Calculated properties

- Ca2Ni(CN2)N (Pmmm): r2SCAN+rVV10 ratio of the highest to the middle plasma frequency 4.0
- LiInP2O7 (P21, monoclinic): hybrid DFT (HSE06) calculated least direct gap 6.29 eV